Within TASK, an Al vacancy near the pseudomorphic Al$_{0.5}$Ga$_{0.5}$N/GaN(0001) interface (1.6 Å deep on the Al$_{0.5}$Ga$_{0.5}$N side of interface 1 with Ga-polar (0001) GaN, 4 N neighbours) (remark: one site in one model; the defect moves or rebonds away from this site; a broken-symmetry spin state; the same calculation in HSE06 missed its lab check) is found to have an effective correlation energy U for defect charge q = +2 of -0.58 eV and an effective correlation energy U for defect charge q = +1 of 0.09 eV. an interstitial C defect in the near-interface region of a SiO$_2$/4H-SiC(11-20) stack (in amorphous SiO$_2$, 4.7 Å from interface 1, coordinated by 2 O and 1 Si in charge state +2 and by 1 O and 2 Si in charge state -2) was studied in HSE (remark: one site in one model; includes a wider rearrangement of the stack; the defect moves or rebonds away from this site; not converged with the cell's size; its depth differs with its charge; this method missed its lab check), where its effective correlation energy U for defect charge q = 0 equals 1.93 eV. N_O near the a-HfO$_2$/a-In$_3$GaZn$_2$O$_8$ interface (0.5 Å from interface 1 in a-In$_3$GaZn$_2$O$_8$, coordinated by 1 Ga, 1 Hf and 1 Zn) was studied in HSE (remark: one site in one model; includes a wider rearrangement of the stack; not converged with the cell's size; its depth differs with its charge; this method missed its lab check), where its effective correlation energy U for defect charge q = +4 equals -0.55 eV and its effective correlation energy U for defect charge q = +3 equals 0.18 eV. Within HISS, oxygen interstitial close to the amorphous HfO$_2$/amorphous InGaZnO$_4$ interface (6.1 Å into the amorphous InGaZnO4 from interface 1, bonded to 1 In + 1 O + 1 Zn at charge 0, bonded to 3 Ga + 1 In at charge -2) (remark: one site in one model; the same calculation in HSE06 missed its lab check) is found to have an effective correlation energy U for defect charge q = -1 of -1.62 eV. Within r²SCAN, interstitial O near the interface of amorphous SiO$_2$ on amorphous InGaZnO$_4$ (model 2) (6.3 Å into the amorphous InGaZnO4 from interface 2, bonded to 1 Ga + 1 In + 1 Zn at charge +2, bonded to 1 Ga + 1 In + 1 Zn at charge -2) (remark: one site in one model; the defect moves or rebonds away from this site; its depth differs with its charge; the same calculation in HSE06 missed its lab check) is found to have an effective correlation energy U for defect charge q = 0 of 0.75 eV. Within HSE06+D3(BJ), interstitial H near the interface of amorphous Al2O3 on monolayer WSe2 (0.4 Å into the monolayer WSe2 from interface 2, bonded to 1 O at charge +1, bonded to 2 Al at charge -1) (remark: one site in one model; its depth differs with its charge; this method missed its lab check) is found to have an effective correlation energy U for defect charge q = 0 of -2.49 eV. interstitial H near the interface of amorphous La2O3 on amorphous SiO2 (3.5 Å into the amorphous SiO2 from interface 2, bonded to 1 O at charge +1, bonded to 1 Si at charge -1) was studied in HISS (remark: one site in one model; includes a wider rearrangement of the stack; its depth differs with its charge; the same calculation in HSE06 missed its lab check), where its effective correlation energy U for defect charge q = 0 equals -3.08 eV. H_i near the SiO$_2$/Si$_{0.5}$Ge$_{0.5}$(001) interface, Si$_{0.5}$Ge$_{0.5}$ strained to Si (site in a-SiO$_2$ at 0.9 Å from interface no. 2, bound to 1 O in the +1 state and to 1 Si in the -1 state) was studied in TASK (remark: one site in one model; its rebonding leaves an atom further out short of a bond; the same calculation in HSE06 missed its lab check), where its effective correlation energy U for defect charge q = 0 equals 0.45 eV. gallium interstitial close to the amorphous Al$_2$O$_3$/amorphous InGa$_3$Zn$_2$O$_8$ interface (on the a-Al$_2$O$_3$ side, 5.2 Å from interface 2, bonds to O: 4 at charge +3, 1 at charge +1) was studied in HSE (remark: one site in one model; this method missed its lab check), where its effective correlation energy U for defect charge q = +2 equals -0.53 eV. Within r²SCAN, substitutional C on the Si site near the Al$_2$O$_3$/4H-SiC(0001) interface (3.4 Å inside 4H-SiC from interface 1, where its Si face (0001) meets Al$_2$O$_3$, site bonded to 4 C) (remark: one site in one model; the same calculation in HSE06 missed its lab check) is found to have an effective correlation energy U for defect charge q = 0 of 3.53 eV and an effective correlation energy U for defect charge q = -1 of -0.25 eV. C on Hf's site near the interface of monoclinic HfO2(001) on amorphous SiO2 (0.4 Å into the monoclinic HfO2 from interface 2, at a site bonded to 7 O) was studied in HISS (remark: one site in one model; includes a wider rearrangement of the stack; involves a charge at which the stack's own anions bond to each other; the same calculation in HSE06 missed its lab check), where its effective correlation energy U for defect charge q = +1 equals -0.05 eV. Within HISS, O vacancy in the vicinity of the a-HfO$_2$/a-La$_2$O$_3$ interface (site with 2 Hf and 2 La neighbors in amorphous HfO$_2$, 0.5 Å away from interface 1) (remark: one site in one model; a lower structure may be missing; the same calculation in HSE06 missed its lab check) is found to have an effective correlation energy U for defect charge q = +1 of 0.09 eV. the iron interstitial (Fe_i) in the vicinity of the Si(001)–SiO$_2$ interface (structural model 2) (interface 1, 1.5 Å deep in Si, 4 bonded O neighbours when charged +2, 6 bonded Si when charged -2) was studied in HSE (remark: one site in one model; includes a wider rearrangement of the stack; the defect moves or rebonds away from this site; a charge may be bound only by the small cell), where its effective correlation energy U for defect charge q = 0 equals 0.68 eV. Within TASK, S substituting for O near the interface of amorphous HfO$_2$ on single-layer MoS$_2$ (site in the amorphous HfO$_2$ film, 6.0 Å off interface 1, CN = 3 (Hf)) (remark: one site in one model; the same calculation in HSE06 missed its lab check) is found to have an effective correlation energy U for defect charge q = +1 of -1.30 eV. Within HSE06+D3(BJ), interstitial oxygen close to the interface of a-HfO$_2$ on 1L WSe$_2$ (0.2 Å into the monolayer WSe2 from interface 1, bonded to 1 Hf + 1 Se at charge 0, bonded to 3 Hf at charge -2) (remark: one site in one model; the defect moves or rebonds away from this site; its depth differs with its charge; this method missed its lab check) is found to have an effective correlation energy U for defect charge q = -1 of -2.37 eV. an O vacancy near the interface of HfO2/SiO2 on Si(110) (0.2 Å into the amorphous SiO2 from interface 1, the upper (110) face of Si against SiO2, at a site bonded to 2 Si) was studied in HISS (remark: one site in one model; the same calculation in HSE06 missed its lab check), where its effective correlation energy U for defect charge q = 0 equals 5.76 eV. Within r²SCAN, a near-interface interstitial O atom in the SiO$_2$-on-GaN(1-100) stack (in amorphous SiO$_2$, 0.7 Å from interface 1, coordinated by 2 Ga and 1 Si in charge state +2 and by 1 Ga and 1 Si in charge state -2) (remark: one site in one model; includes a wider rearrangement of the stack; the defect moves or rebonds away from this site; the same calculation in HSE06 missed its lab check) is found to have an effective correlation energy U for defect charge q = +1 of 0.13 eV and an effective correlation energy U for defect charge q = 0 of 1.67 eV. Within r²SCAN, interstitial hydrogen near the interface between Si$_3$N$_4$ and Si(111) (on the a-Si$_3$N$_4$ side, 0.9 Å from interface 1, bonds to N: 1 at charge +1, 1 at charge -1) (remark: one site in one model; the H stays a proton, with its electrons on the stack's own atoms; the same calculation in HSE06 missed its lab check) is found to have an effective correlation energy U for defect charge q = 0 of -0.64 eV. Within HSE, an oxygen vacancy near the a-SiO$_2$/β-Ga$_2$O$_3$(010) interface (0.8 Å into the β-Ga2O3 from interface 1, at a site bonded to 2 Ga + 1 Si) (remark: one site in one model; includes a wider rearrangement of the stack; this method missed its lab check) is found to have an effective correlation energy U for defect charge q = +1 of -0.29 eV. a near-interface interstitial O atom in the Al$_2$SiO$_5$-on-GaN(0001) stack (depth 1.3 Å in a-Al$_2$SiO$_5$ from interface 2 (N-face GaN (000-1) against Al$_2$SiO$_5$), coordinated by 2 Al and 1 Si at q = +2, by 3 Al at q = -2) was studied in HSE (remark: one site in one model; the defect moves or rebonds away from this site; this method missed its lab check), where its effective correlation energy U for defect charge q = +1 equals 0.76 eV. interstitial O in amorphous Ga-Zn oxide (Ga:Zn = 2:1) (at a site where it rests at charge 0 as a peroxide ion, with O bonded to Ga at 1.90 Å, and O bonded to Zn at 2.05 Å, Zn at 2.08 Å, Ga at 2.19 Å) was studied in HSE (remark: a learned potential made the glass; not checked against measurements, and a related check on crystals missed; a single hole may be bound too weakly; one site in one model; includes a lasting rearrangement of the glass), where its effective U of the defect equals -0.54 eV. oxygen interstitial close to the amorphous HfO$_2$/amorphous Al$_2$O$_3$ interface (a-HfO$_2$, 3.2 Å from interface 2, neighbours 1 Al + 1 Hf + 1 O at q = +2, 1 Al + 2 Hf at q = -2) was studied in r²SCAN (remark: one site in one model; the same calculation in HSE06 missed its lab check), where its effective correlation energy U for defect charge q = 0 equals 0.85 eV. Within HISS, Zn_Al near the a-Al$_2$O$_3$/a-InGaZnO$_4$ interface (site in the amorphous InGaZnO$_4$ film, 0.0 Å off interface 1, CN = 5 (O)) (remark: one site in one model; involves a charge at which the stack's own anions bond to each other; the same calculation in HSE06 missed its lab check) is found to have an effective correlation energy U for defect charge q = 0 of -0.77 eV. Within HSE, interstitial O in amorphous In-Zn-O with an In/Zn atomic ratio of 1/3 (at a site where it relaxes in charge state 0 to a peroxide ion, with O–Zn bonds of 1.98, 2.04 and 2.42 Å on one O and 1.98 and 2.04 Å on the other) (remark: a learned potential made the glass; not checked against measurements, and a related check on crystals missed; a single hole may be bound too weakly; one site in one model; includes a lasting rearrangement of the glass) is found to have an effective U of the defect of -1.05 eV. Within HISS, O vacancy in the vicinity of the a-Al$_2$O$_3$/a-ZrO$_2$ interface (site with 2 Al and 1 Zr neighbors in amorphous Al$_2$O$_3$, 0.1 Å away from interface 1) (remark: one site in one model; the same calculation in HSE06 missed its lab check) is found to have an effective correlation energy U for defect charge q = 0 of 1.12 eV and an effective correlation energy U for defect charge q = -1 of 0.67 eV. Within HSE, an As vacancy near the interface of Al2O3 on In0.5Ga0.5As(110) (5.0 Å into the In0.5Ga0.5As from interface 1, the upper (110) face of In0.5Ga0.5As against Al2O3, at a site bonded to 2 Ga + 2 In) (remark: one site in one model; includes a wider rearrangement of the stack; this method missed its lab check) is found to have an effective correlation energy U for defect charge q = 0 of -0.44 eV. Within HSE, an interstitial H atom close to the interface of HfO$_2$/SiO$_2$ with Si$_{0.75}$Ge$_{0.25}$(001) pseudomorphically strained to Si (0.6 Å into the amorphous SiO2 from interface 4, the lower (001) face of Si0.75Ge0.25 against SiO2, bonded to 2 Si at charge +1, bonded to 1 Si at charge -1) (remark: one site in one model; its depth differs with its charge; this method missed its lab check) is found to have an effective correlation energy U for defect charge q = 0 of 0.50 eV. Within r²SCAN, interstitial O near the interface of SiO2 on Si0.75Ge0.25(110) strained to Si (1.8 Å into the Si0.75Ge0.25 from interface 1, bonded to 2 Si at charge 0, bonded to 2 Si at charge -2) (remark: one site in one model; the same calculation in HSE06 missed its lab check) is found to have an effective correlation energy U for defect charge q = -1 of -1.15 eV. Within HSE, a near-interface H interstitial at coherently strained In$_{0.5}$Ga$_{0.5}$P on GaAs(001) (0.4 Å into GaAs from interface 1, charge +1 configuration bonded to 1 P, charge -1 configuration bonded to 1 Ga) (remark: one site in one model; its depth differs with its charge; this method missed its lab check) is found to have an effective correlation energy U for defect charge q = 0 of -0.69 eV. Within DD-PBE0, O interstitial in amorphous InGaZnO$_4$ (cooling rate 270 K/ps) (at a site where it rests at charge 0 as a peroxide ion, with O bonded to Zn at 2.00 Å, In at 2.07 Å, Ga at 2.30 Å, and O bonded to Ga at 1.95 Å, In at 2.31 Å, In at 2.56 Å) (remark: a learned potential made the glass; not checked against measurements, and a related check on crystals missed; a single hole may be bound too weakly; one site in one model; includes a lasting rearrangement of the glass) is found to have an effective U of the defect of -0.49 eV. interstitial O in amorphous In-Ga-O with an In/Ga atomic ratio of 2/1 (site where the defect resides as a peroxide in charge state 0, first O coordinated by In (2.18, 2.23, 2.26 Å), second O by In (2.17, 2.43, 2.56 Å)) was studied in HSE06 (relaxed in HSE06) (remark: a learned potential made the glass; not checked against measurements, and a related check on crystals missed; one site in one model; a lower form of another sort isn't counted), where its effective U of the defect equals -1.37 eV. amorphous indium gallium zinc oxide (In:Ga:Zn = 10:1:1 in atomic ratio) with interstitial oxygen (where, in charge state 0, a peroxide bond joins an O lying 2.23 and 2.25 Å from two In atoms to an O lying 1.97 Å from Zn and 2.26 and 2.41 Å from two In atoms) was studied in HSE06 (relaxed in HSE06) (remark: a learned potential made the glass; not checked against measurements, and a related check on crystals missed; one site in one model), where its effective U of the defect equals -0.53 eV.